Simulation summary

LDA run on dialuminum trisulfide (100) surface (space group C2/m), film thickness 22.3 Å finished: surface energy per unit area = 0.42 J/m^2
r2SCAN run on Li2MoOF5 (space group Cm), neutral Mo_Li, supercell of 27 atoms finished: computed widest DOS gap near the Fermi level E_F = 2.355 eV, computed E_gap (HOMO-LUMO) = 0.000 eV
PBEsol run on CuAgZnBr4 (space group P222) finished: volume per atom = 27.0 Å3/atom
PBEsol+DMFT run on Fe5Al8 (space group I-43m) finished: largest long-lived d-shell local moment in the paramagnetic state = 1.298 Bohr magnetons, maximum instantaneous local moment of a d shell = 2.050 Bohr magnetons
r2SCAN run on TaNbMoP3 (space group Amm2), neutral Mo-on-Ta antisite, 30-atom cell finished: average outward displacement of the defect's nearest neighbors = -0.028 angstrom, largest displacement of a host atom = 0.029 angstrom
PET-MAD-S 1.6 (machine-learned potential) run on Fr2RbLuF6 (110) surface (space group Fm-3m), film thickness 10.2 Å finished: surface energy per unit area = 0.30 J/m^2
SG4 run on La5CoIn (space group P4/mmm) finished: volume per atom = 28.1 Å3/atom
PBEsol run on AuAgSb (space group F-43m) finished: compression modulus = 96 GPa